DFT results

HfSSe (#164), P substituting for S, 1 out of 8
functional: r2SCAN+D3(BJ)
remark: doubtful
total spin magnetic moment of the cell: 0.222 μ_B
largest local magnetic moment (spin contribution): 0.035 μ_B